formula; symmetry; method; result
Ca14 Cd1 O16 Zn1; Pmmm; r2SCAN+U; "calculated density 3.83 g/cc; energy relative to competing phases 22 meV/atom"
S2 Te1 Tl6; P31m; DD-r2SCANH with spin-orbit coupling; bandgap difference (lowest direct − fundamental, DD-r2SCANH) 0.18 eV